When Cu2ZnSiTeSe3 [No. 1] (temperature: 300) is calculated with derived from AMSET without the carriers' screening of phonons (r2SCAN's bands fitted to HSE06's, with spin-orbit coupling), and from the phonons' Boltzmann equation (r2SCAN+rVV10), the maximum n-type thermoelectric figure of merit at 600 K (κ_L scaled from 300 K) is 0.246.
When SrCa2CdO4 [No. 166] is calculated with r2SCAN meta-GGA, the density is 4.98 g/cc, the ΔE vs. competing phases is 25 meV/atom and the atomization energy per atom is 4.95 eV/atom.
We ran r2SCAN, with HSE06's ε∞ on Ca2FeO3Br [No. 129] and found that its maximum zone-center phonon frequency with LO-TO splitting is 746 cm-1.
When Th2Ge3Sb [No. 38] is calculated with r2SCAN meta-GGA, the density is 9.02 g/cc, the ΔE vs. competing phases is 4 meV/atom, the atomization energy per atom is 5.07 eV/atom and the DOS at E_F is 0.38 per eV per atom.
We ran HSE06 hybrid DFT on MgSi16O32 [No. 10] and found that its calculated lowest direct bandgap is 3.30 eV.
When Ti5Al3C [No. 193] is calculated with r2SCAN meta-GGA, the largest atomic magnetic moment is 0.55 μB, the magnetization is 0.00 T, the abs(P(E_F)) is 0.00 % and the FM stabilisation energy against the most favourable competing order is -16 meV per magnetic atom.
We ran r2SCAN+U on Cu2MgO4 [No. 141] and found that its bulk modulus B_0 is 84 GPa.
We ran Boltzmann transport at a constant relaxation time (r2SCAN's bands fitted to HSE06's, with spin-orbit coupling) on mercury(I) tungstate (Hg2WO4) [No. 15] (temperature: 900, bands: hse06, doping: 19) and found that its CRTA Seebeck coefficient α at 900 K for 10¹⁹ cm⁻³ electron doping is -509 uV/K, its conductivity mass of electrons (n = 10¹⁹ cm⁻³, T = 900 K) is 0.82 m_0, its Fermi surface complexity factor at an electron concentration of 10¹⁹ cm⁻³ and 900 K is 3.1, its maximum n-type power factor at 900 K (τ = 10 fs) is 55.9 μW/(cm K²), its (S²σ)_max for electron doping along the highest-PF axis (CRTA, τ = 10 fs, T = 900 K) is 112.5 μW/(cm K²) and its peak σS² along the most favorable axis relative to σS² along the least favorable axis at equal n-type doping (900 K) is 6.4.
When dipotassium pentafluoroaluminate (K2AlF5) [No. 123] is calculated with r2SCAN meta-GGA, the bulk modulus B_0 is 31 GPa.
We ran r2SCAN+U+rVV10 on TiGe2O6 [No. 136] and found that its mean atomic volume is 9.7 Å3/atom.
We ran isotropic Eliashberg theory in r2SCAN on LaCuO3 [No. 167] and found that its r2SCAN-based critical temperature within the isotropic Migdal–Eliashberg formalism is 0.5 K.
When CuAlSnS4 [No. 74] is calculated with r2SCAN meta-GGA, the mean atomic volume is 19.0 Å3/atom.
When Sc3InS6 [R3] is calculated with r2SCAN meta-GGA, the r2SCAN-BTE κ_l ∥ a at 300 K is 2.73 W m-1 K-1, the lattice contribution to the thermal conductivity along b at 300 K (Boltzmann transport, r2SCAN meta-GGA) is 2.73 W m-1 K-1, the lattice thermal conductivity along the c axis at 300 K (BTE, r2SCAN) is 3.12 W m-1 K-1, the r2SCAN BTE mean free path Λ_50 at 50% thermal conductivity accumulation at 300 K is 46.7 nm, the direction-averaged phonon thermal conductivity of the isotopically pure crystal at 300 K from the Boltzmann transport equation with r2SCAN is 2.87 W m-1 K-1 and the four-phonon scattering fraction for heat-carrying modes at 300 K from the Boltzmann transport equation with r2SCAN is 6.4 %.
When BaAl2Se2S2 [No. 66] is calculated with r2SCAN+rVV10, the heat of formation is -1.62 eV/atom.
When the (100) surface of Ca2W3O8 [Cm] is calculated with r2SCAN+rVV10 (remark: perhaps lowered by a distortion), the surface formation energy is 1.19 J/m².
When BaAuGa [No. 198] is calculated with r2SCAN meta-GGA, the bulk modulus B_0 is 52 GPa.